Q: What does r2SCAN give for an O atom (bonded to 4 In; 2.60 Å from the defect) at interstitial H (charge +1; as a hydroxyl; nearest metals Zn at 2.5 Å, In at 2.7 Å, In at 2.8 Å, In at 2.8 Å and In at 3.4 Å) in amorphous mixed oxide of indium, gallium and zinc in the atomic proportions 10:1:1 (remark: such values missed their lab check; a learned potential made the glass)?
A: The quadrupole coupling C_Q of ¹⁷O is 2.83 MHz and the field-gradient asymmetry η is 0.51.

Q: What does ωB97X-D3(BJ) give for the transition state of the gas-phase ligand exchange PtHCl(CO)2 + SiH4 → PtH2(CO)2 + SiH3Cl (singlet path, step 1 of 2)?
A: The Si-Cl distance (bond that the reaction forms) is 3.13 Å and the Si-Cl Mayer bond order (bond that the reaction forms) is 0.06.